Nb2N [P-31m], K on Nb's site, rich limits set by the pure elements or spontaneous vacancies, ignoring other compounds by RPBE on r²SCAN geometries (remark: not checked against measurements) → solution energy (Nb-rich, K from bulk K) 5.44 eV, solution energy (N-rich, K from bulk K) 4.22 eV